r²SCAN predicts that Mo4As3P in Pm has an average DOS within approximately ±0.4 eV of the Fermi level of 0.591 states/eV per atom, a shear modulus (VRH average) of 95.09 GPa, a Hill-averaged Young's modulus of 243.3 GPa, a MoAs–MoP mixing energy (Pnma endmembers as reference) of 8.229 meV atom⁻¹, a Poisson's ratio from the Hill-averaged bulk and shear moduli of 0.279 and a speed of sound (longitudinal, polycrystalline) of 6.085 km s⁻¹.